Calculated properties

Crystal  Space group  Theory  Calculated VBM–CBM gap [eV]  measured
AgGaSiTe4  I-4  HSE  1.8  -
zinc-blende CuBr  -  HSE  2.2  band gap = 3.08 eV (cubic (Td), single crystal, direct)
Be2 F6 Ge1  C2  HSE  6.4  -
Al1 O3 Rh1  C2/m  HSE  3.4  -